First-principles data

| Compound | Case | Method | Remark | Result |
|---|---|---|---|---|
| Mo/Cu(100) (single Mo adatom, 0.25 ML N) | - | r²SCAN+rVV10 | the adatom is metastable, as it's lower once it enters or rearranges the surface; the added element's arrangement is assumed | distance to the nearest N atom (at its lowest site) 1.76 Å; height above the clean surface's outermost atom (at its lowest site) 1.58 Å; Bader charge (at its lowest site) 1.35 e; magnitude of its Hirshfeld spin moment (at its lowest site) 0.67 μB |
| missing O atom near the interface of amorphous HfO₂ with amorphous In₃GaZn₂O₈ | 0.1 Å into the amorphous HfO2 from interface 1, at a site bonded to 2 Hf + 1 Zn, Fermi level at the VBM of amorphous In3GaZn2O8, against O2 molecules | HISS | one site in one model; not converged with the cell's size; a lower structure may be missing; not checked against measurements | formation energy (charge +2) -2.63 eV |